Computed values

Q: What does r²SCAN give for Na2O6SnTe in P2_1/c?
A: The electric field gradient (EFG) Vzz at tellurium nuclei is -1.17 ×10²¹ V/m² and the EFG asymmetry (Te) is 0.82.

Q: What does r2SCAN+rVV10 give for FrLiCdS2 in I-4m2?
A: The electric field gradient (EFG) Vzz at francium nuclei is -4.00 ×10²¹ V/m², the EFG asymmetry (Fr) is 0.00, the electric field gradient (EFG) Vzz at lithium nuclei is -0.021 ×10²¹ V/m², the EFG asymmetry (Li) is 0.00, the Li quadrupolar coupling constant CQ (absolute value) is 0.021 MHz and the max. NQR freq. (Li) is 0.010 MHz.

Task: estimate the r²SCAN result for Cu9Mn3P7Sm2 in P-6.
Answer: electric field gradient (EFG) Vzz at manganese nuclei -1.24 ×10²¹ V/m², EFG asymmetry (Mn) 0.58, Mn quadrupolar coupling constant CQ (absolute value) 9.89 MHz and max. NQR freq. (Mn) 2.81 MHz

Q: What does r2SCAN+U+rVV10 give for Br8RbTi2 in P-1?
A: The electric field gradient (EFG) Vzz at rubidium nuclei is -1.14 ×10²¹ V/m², the EFG asymmetry (Rb) is 0.06, the Rb quadrupolar coupling constant CQ (absolute value) is 3.69 MHz, the max. NQR freq. (Rb) is 1.85 MHz, the electric field gradient (EFG) Vzz at titanium nuclei is 3.70 ×10²¹ V/m² and the EFG asymmetry (Ti) is 0.46.

Q: What does r²SCAN give for As2FeIrSr in I-4m2?
A: The electric field gradient (EFG) Vzz at strontium nuclei is -2.32 ×10²¹ V/m², the EFG asymmetry (Sr) is 0.09, the Sr quadrupolar coupling constant CQ (absolute value) is 17.1 MHz, the max. NQR freq. (Sr) is 2.85 MHz, the electric field gradient (EFG) Vzz at iron nuclei is 2.05 ×10²¹ V/m² and the EFG asymmetry (Fe) is 0.12.

Q: What does r2SCAN+rVV10 give for Cl4InKRb2 in P2/m?
A: The electric field gradient (EFG) Vzz at potassium nuclei is 0.41 ×10²¹ V/m², the EFG asymmetry (K) is 0.04, the K quadrupolar coupling constant CQ (absolute value) is 0.593 MHz, the max. NQR freq. (K) is 0.297 MHz, the electric field gradient (EFG) Vzz at indium nuclei is 0.53 ×10²¹ V/m² and the EFG asymmetry (In) is 0.96.

Task: estimate the r²SCAN result for C2Ca in I4/mmm.
Answer: electric field gradient (EFG) Vzz at calcium nuclei -3.96 ×10²¹ V/m², EFG asymmetry (Ca) 0.00, Ca quadrupolar coupling constant CQ (absolute value) 3.90 MHz, max. NQR freq. (Ca) 0.837 MHz, electric field gradient (EFG) Vzz at carbon nuclei -7.17 ×10²¹ V/m² and EFG asymmetry (C) 0.00

Q: What does r²SCAN give for PbZrS3 in Pnma?
A: The electric field gradient (EFG) Vzz at lead nuclei is 19.4 ×10²¹ V/m², the EFG asymmetry (Pb) is 0.80, the electric field gradient (EFG) Vzz at zirconium nuclei is -2.31 ×10²¹ V/m², the EFG asymmetry (Zr) is 0.64, the Zr quadrupolar coupling constant CQ (absolute value) is 9.84 MHz and the max. NQR freq. (Zr) is 2.76 MHz.

Task: estimate the r²SCAN result for Rh3Sb4Sr2Zn in P-4m2.
Answer: electric field gradient (EFG) Vzz at strontium nuclei -1.80 ×10²¹ V/m², EFG asymmetry (Sr) 0.85, Sr quadrupolar coupling constant CQ (absolute value) 13.3 MHz, max. NQR freq. (Sr) 2.07 MHz, electric field gradient (EFG) Vzz at zinc nuclei -1.34 ×10²¹ V/m² and EFG asymmetry (Zn) 0.00

Q: What does r²SCAN give for Co3Cu3Se8 in R-3m?
A: The electric field gradient (EFG) Vzz at cobalt nuclei is -2.14 ×10²¹ V/m², the EFG asymmetry (Co) is 0.28, the Co quadrupolar coupling constant CQ (absolute value) is 21.7 MHz and the max. NQR freq. (Co) is 4.62 MHz.

Q: What does r²SCAN give for RbNdW2O8 in C2/c?
A: The electric field gradient (EFG) Vzz at rubidium nuclei is 2.11 ×10²¹ V/m², the EFG asymmetry (Rb) is 0.56, the Rb quadrupolar coupling constant CQ (absolute value) is 6.82 MHz, the max. NQR freq. (Rb) is 3.59 MHz, the electric field gradient (EFG) Vzz at tungsten nuclei is 32.3 ×10²¹ V/m² and the EFG asymmetry (W) is 0.72.

Q: What does r2SCAN+rVV10 give for NaBi in P4/mmm?
A: The electric field gradient (EFG) Vzz at sodium nuclei is -0.37 ×10²¹ V/m², the EFG asymmetry (Na) is 0.00, the Na quadrupolar coupling constant CQ (absolute value) is 0.921 MHz, the max. NQR freq. (Na) is 0.460 MHz, the electric field gradient (EFG) Vzz at bismuth nuclei is -77.9 ×10²¹ V/m² and the EFG asymmetry (Bi) is 0.00.